Calculated properties

We ran OFR2 on a thin (001)-oriented layer of Pd4Au3 (about 10 Å thick ({110} on the underlying cubic axes), with Pt for the outermost Pd) and found that its work function is 5.17 eV. We ran PET-OMat-S (machine-learned potential) on BaSI (C2/m, #12) and found that its energy of formation is -1.67 eV/atom. When GaAlAsSb (010) (Cm, #8) (5.3 Å film) is calculated with DFT-r2SCAN, the density of states within about 0.2 eV of the Fermi level is 0.289 states/eV per atom. When Sc4As3S (Cmmm) is calculated with DFT-PBEsol, the density of states within about 0.4 eV of the Fermi level is 0.264 states/eV per atom. When the (001) surface of InBr2 (Pnna) (15.5 Å film) is calculated with MS1, the ionization energy is 6.80 eV. We ran DFT-r2SCAN on UPt3 (0001) (P63/mmc, #194) (5.0 Å film) and found that its net moment is 0.47 μB/atom. We ran PBEsol+DMFT on the Cl_{Te} defect in Cu3NbS2Te2 (Cmm2, #35) (1 in 8) and found that its largest lasting moment of a d shell in the paramagnet is 0.834 μB and its largest instantaneous moment of a d shell is 1.774 μB. When the neutral V_{Fe} defect in CaFeSn3 (I4mm, #107) (25-atom cell) is calculated with r2SCAN+rVV10, the density of states within about 0.4 eV of the Fermi level is 0.594 states/eV per atom, the spin polarisation near the Fermi level is -37.86 %, the net spin moment of the cell is 7.459 μB and the largest spin moment on one atom is 2.391 μB. When the (0001) surface of Pd2Sn3 (P63/mmc) (19.5 Å film) is calculated with DFT-r2SCAN, the mean distance to the nearest neighbour is 2.721 Å, the distance between the film's outermost nuclei is 17.62 Å and the shortest distance between two atoms is 2.661 Å. When the Sb_{Ge} defect in antiperovskite Sr3GeO (Pnma, #62) (25% Sb) is calculated with DFT-r2SCAN, the lattice constant a is 7.138 Å, the lattice constant b is 10.19 Å, the lattice constant c is 7.138 Å, the mean distance from the doped site to its 8 nearest neighbours is 3.516 Å and the change in volume per atom is 0.644 %. We ran DFT-r2SCAN on MgCd4S3Te2 (100) (I-4m2, #119) (6.5 Å film) and found that its electron affinity is 3.89 eV. We ran SevenNet-l3i5 (machine-learned potential) on LaRuCo2 (R3m, #160) and found that its shear modulus (Hill average) is 22.91 GPa, its Young's modulus (Hill average) is 64.12 GPa, its elastic constant C11 is 176.9 GPa, its elastic constant C12 is 85.45 GPa, its elastic constant C13 is 74.82 GPa and its elastic constant C33 is 139.3 GPa.